Simulation summary

With HSE06, we obtain for In replacing Al near the interface of an amorphous Al2O3 layer on amorphous InGa3Zn2O8 (z = 0.0 Å into a-InGa3Zn2O8 (z = 0 at interface 2), bonding neighbors: 4 O) (remark: one site in one model; a metastable level; this method missed its lab check; includes rebonding) a vertical level above valence band of amorphous InGa3Zn2O8 (charge +1 to 0) of 2.87 eV, a relaxation energy after the vertical transition (charge +1 to 0) of 1.82 eV and a mass-weighted displacement ΔQ between the charge states (+1/0) of 4.6 amu^½ Å.